Simulation summary

Calculations on hafnium on the vanadium site ($\mathrm{Hf_{V}}$) in a sheet of vanadium cadmium bromide (V$_2$CdBr$_6$) (site fraction 1/10) with MACE-MPA-0 (machine-learned potential) yield a substitutional energy of -0.54 eV.
Calculations on Al substituting for Pt in Y2PtAg [P4/mmm] (1 in 8) with PBEsol yield a substitutional energy of 1.45 eV.
Calculations on ruthenium on the titanium site ($\mathrm{Ru_{Ti}}$) in half-Heusler TiPtGe (site fraction 1/8) with PBEsol (remark: doubtful: the cell isn't fully relaxed) yield a substitutional energy of 4.32 eV.
Calculations on Pd substituting for Ni in Zr2Pt3NiSi4 [P-4m2] (1 in 4) with mBEEF (remark: doubtful: it includes the strain energy of another functional's geometry) yield a substitutional energy of 0.02 eV.
With HSE06, we obtain for Cl substituting for Se in Sc5SeS4 [R-3m] (1 in 4) (remark: doubtful: it includes the strain energy of another functional's geometry) a substitutional energy of 0.96 eV.
Calculations on cadmium on the aluminum site ($\mathrm{Cd_{Al}}$) in tetragonal indium aluminum antimonide (In$_4$AlSb$_5$) [I$\bar{4}$] (site fraction 1/4) with r2SCAN (remark: doubtful) yield a substitutional energy of 0.66 eV.
Calculations on phosphorus on the oxygen site ($\mathrm{P_{O}}$) (3-fold site) in a sheet of palladium selenite (site fraction 1/18) with MS1 (remark: doubtful: it includes the strain energy of another functional's geometry) yield a substitutional energy of 0.85 eV.
Calculations on Fe substituting for Mo (site 4 of 4) in Mo4S7Te [P3m1] (1 in 12) with r²SCAN+D3(BJ) yield a substitutional energy of 2.28 eV.